DFT results

| compound | space group | method | average electron effective mass [mₑ] |
|---|---|---|---|
| LiPbOI | C2/m | PBEsol | 0.49 |